Simulation summary

InSn4Sb7 (P-3m1) | r2SCAN+rVV10 | mean ε2 of the transitions between bands from 800 to 2500 nm 115.0 | mean absorption of a small sphere in water from 700 to 1350 nm 1.5 μm² per μm³ | mean absorption of a small sphere in water from 400 to 700 nm 6.1 μm² per μm³
Zn4Ga5Al3O16 (#51) | a photodiode's simulation (drift-diffusion, with HSE06's gap and AMSET on r2SCAN's bands) | photodiode bandwidth 26.33 GHz | bandwidth-efficiency product 26.33 GHz | saturation current density 3737.5 A/cm² | quantum efficiency at 213 nm 100 %